{"formula": "rhombohedral carbon dioxide (CO2)", "sg": "R-3m", "xc": "DD-PBE0", "remark": "doubtful: the result may have an error that comes from the set-up or the analysis", "median optical transition energy E_med [eV]": 15.59}
{"formula": "rhombohedral CoNi3Si4", "sg": "R3", "case": "+1% equibiaxial strain in (11-20)", "xc": "BEEF-vdW", "density of states within about 0.2 eV of the Fermi energy [states/eV per atom]": 0.290}
{"formula": "Sc2Y2GaN5", "sg": "R-3m", "xc": "HSE06", "computed direct band gap [eV]": 2.114, "shear modulus (VRH average) [GPa]": 99.41, "isotropic Young's modulus in the Voigt–Reuss–Hill (VRH) scheme [GPa]": 255.2, "C11 [GPa]": 353.6, "C12 [GPa]": 140.7, "C13 [GPa]": 93.19}
{"formula": "trigonal Cu2Ag7", "sg": "P-31m", "case": "P = 3 GPa", "xc": "optB86b-vdW", "density of states within about 0.2 eV of the Fermi energy [states/eV per atom]": 0.238}
{"formula": "In4GaB2P7", "sg": "Imm2", "xc": "r²SCAN", "enthalpy of formation [eV atom⁻¹]": -0.18}
{"formula": "monoclinic Li2NiBr5", "sg": "Cm", "case": "-1.6% equibiaxial strain in (010)", "xc": "PET-OMat-S (machine-learned potential)", "strain energy Es [meV per atom]": 0.742, "average in-plane normal stress (+ tensile, − compressive) [GPa]": -0.282}
{"formula": "chalcopyrite AGSe", "sg": "I-42d", "measured": "band gap 1.85 eV (chalcopyrite)", "xc": "HSE06", "computed band gap Eg [eV]": 1.46}
{"formula": "tetragonal NpRh2Si2", "sg": "I4/mmm", "xc": "HSE06", "density of states within about 0.2 eV of the Fermi energy [states/eV per atom]": 0.315, "spin polarization near the Fermi level [%]": 2.43, "maximum atom-resolved spin moment [μB]": 3.734}
{"formula": "Sc3IrZn2", "sg": "P4/mmm", "xc": "PBEsol", "density of states within about 0.4 eV of the Fermi energy [states/eV per atom]": 0.669}
{"formula": "cubic Cr3Pd", "sg": "Pm-3n", "xc": "HSE06", "density of states within about 0.2 eV of the Fermi energy [states/eV per atom]": 0.845}
{"formula": "cubic CoFe7", "sg": "Fm-3m", "xc": "PBEsol+DMFT", "maximum long-time d-shell magnetic moment in the paramagnetic phase [μB]": 1.638, "instantaneous d-shell moment (maximum over sites) [μB]": 2.340, "quasiparticle mass enhancement": 3.744}
{"formula": "tetragonal La2CdZnBi2O2", "sg": "P-4m2", "xc": "sX-LDA", "computed band gap Eg [eV]": 0.62}